1. Mg3Sn2S3Te2 (space group R3m): HSE06 (remark: doubtful: it includes the strain energy of another functional's geometry) ΔHf -0.83 eV per atom
2. Cd2Al2O4Se (space group P-3m1): PBEsol+D3(BJ) (remark: doubtful: it includes the strain energy of another functional's geometry) ΔHf -1.80 eV per atom